[DFT (LDA)] monoclinic SbS2 (#12): computed min. direct gap = 1.085 eV
[EV93] tetragonal Ag3MnSe4 (#121), spins alternating (001) planes: largest local magnetic moment (spin contribution) = 2.583 μB
[HSE06+D3] monoclinic CdClI (#11), +2.4% uniaxial strain along [001]: electron effective mass m* = 0.32 m₀
[DFT (r2SCAN)] trigonal MoK2F6 (#164): reflectance R at λ = 589 nm = 4.913 %, optical constant n at 589 nm = 1.569, 589 nm extinction coefficient = 0.001